Simulation summary

crystal & space group & case & functional & remark & result \\
\hline
wurtzite AlN & - & carbon–calcium complex (CN–CaAl), charge -1, spin 1/2, about C3v symmetry, nucleus: Al with 3 N at 1.89 to 1.90 Å and 1 C at 1.92 Å, 1.92 Å from the atom with the most spin, mean of 3 alike & DD-PBE0 on HSE06 geometries & the isotropic part lacks core polarization & a_iso(²⁷Al) -32.6 MHz; ²⁷Al dipolar hyperfine coupling b (A∥ = a_iso + 2b) 1.17 MHz \\
encounter complex for gas-phase conversion of NbI5 and Al(C2H5)3 into Nb(C2H5)I4 and Al(C2H5)2I by ligand exchange & - & singlet & ωB97X-D3(BJ) & - & distance between the Al and I atoms that become bonded in the reaction 2.83 angstrom; Mayer bond order of the new Al–I bond made by the reaction 0.37 \\
zircon-type HfSiO4 & - & phosphorus–phosphorus complex (PSi–PSi), charge -1, spin 1/2, about C1 symmetry, nucleus: O with 1 P at 1.74 Å and 2 Hf at 2.15 to 2.24 Å, 1.74 Å from the atom with the most spin & HSE06 hybrid DFT & this charge is never the stable one & Np↑ − Np↓ in the atom's PAW sphere 0.045 electrons \\
NH2/NH-terminated β-Si3N4(0001) (6.0 NH2/nm², 6.0 NH/nm²) & - & etch step (*N)2(*NH)Ge(NH2) + HCl(g) → (*N)2(*NH)GeCl + NH3(g) (HCl replacing NH2; Ge in place of the reacting Si atom), 1.50 nm² cell & r2SCAN+rVV10 & this method missed its lab check on barriers; a higher saddle may lie on the way; a proton is already shared or passed in the adsorbed state; the saddle covers only a later part of the step & activation energy from the adsorbed state 1.28 eV; effective barrier (largest energy rise from an earlier to a later state along the pathway, including desorption) 1.28 eV \\
amorphous In-Ga oxide (In:Ga = 2:1) & - & O atom (bonded to 3 In and 1 Ga; 3.05 Å from the defect) at an O vacancy (charge 0; the missing O was bonded to 2 In and 2 Ga; nearest metals Ga at 1.6 Å, In at 2.1 Å, Ga at 2.2 Å, In at 2.4 Å and Ga at 3.4 Å) & HSE06 on r2SCAN geometries & such values missed their lab check; a learned potential made the glass; the structure isn't a minimum in HSE06; the sign means little, as η is near 1 & ¹⁷O C_Q -2.88 MHz \\
unsupported ultrathin film of rutile-phase TiO2 (P42/mnm) consisting of 6 cation planes parallel to (110) & - & 2×1 cell, bare, doped with 1 Zr for Ti per 38 Å² cell, dopants in the outermost cation layer & one-shot HSE06 on r2SCAN+rVV10 orbitals and geometries & not checked against measurements & solution energy (taking up monoclinic ZrO2 and giving off rutile TiO2) 0.702 eV per Zr \\
Ru(EtCp)2 adsorbed on hydroxylated wurtzite ZnO(0001), with 5.6 bridging OH per nm² & - & coverage 0.92 per nm², intact & r2SCAN+rVV10 & the slab has an unscreened polarization field & minimum nonbonded Ru(ads)···H(surf) distance 2.71 angstrom; largest Ru-C bond length change upon adsorption 0.028 angstrom \\
AlCl2F* dissociation to AlCl2* + F* on the (110) face of Al-terminated D0₂₃ (ZrAl3-type) ZrAl3 & - & - & rev-vdW-DF2 & this method puts whole depositions too far uphill & reaction energy at infinite separation of the adsorbed species 0.26 eV \\
dissociation of adsorbed Si2H6 into 2 adsorbed SiH3 on the Si-terminated NbSi2(10-12) surface precovered with 9.1 Cl per nm² & - & 1.53 nm² cell & harmonic transition-state theory on optB88-vdW//rev-vdW-DF2 & the same calculation in rev-vdW-DF2 missed its lab check on clean surfaces' barriers; the layer has a lower arrangement that the search missed; the surface itself rearranges; counts from the reactant's rearranged layer; the top may be too high, as its layer is in a higher form than the reactant's; the search may have missed a lower arrangement of the layer; may include a further rebuilding of the surface; getting through the layer probably has a higher barrier; only an estimate, as no saddle converged & decadic logarithm of the reactive sticking coefficient at 300 °C in the absence of blocking by the layer -16.1 \\
amorphous GaZnO_x (Ga/Zn = 2/1) & - & Zn atom (bonded to 4 O; 3.82 Å from the defect) at interstitial H (charge -1; as a hydroxyl; nearest metals Ga at 2.3 Å, Zn at 2.4 Å, Ga at 2.5 Å, Ga at 2.5 Å and Zn at 2.7 Å) & r2SCAN meta-GGA & such values missed their lab check; a learned potential made the glass; metals trap two of the electrons; includes a lasting rearrangement of the glass & ⁶⁷Zn C_Q -4.3 MHz; quadrupole asymmetry parameter η 0.77 \\
Cu2O & Pn-3m & zinc at the copper position (ZnCu), net spin 0 μB at charge +1 and 1 μB at charge 0 & DD-r2SCAN & such values missed their lab check & PL band width W(0 K) for hole capture by the 0 state 0.16 eV \\
amorphous In-Ga-Zn-O (In:Ga:Zn = 1:3:6) & - & O atom (bonded to 3 Zn; 3.21 Å from the defect) at an O vacancy holding two H (charge 0; as two H on metals; the missing O was bonded to 2 Ga and 1 Zn; nearest metals Ga at 1.8 Å, Ga at 1.9 Å, Zn at 2.5 Å, Ga at 2.6 Å and Zn at 3.2 Å) & r2SCAN meta-GGA & such values missed their lab check; a learned potential made the glass & ¹⁷O C_Q 4.16 MHz; quadrupole asymmetry parameter η 0.43 \\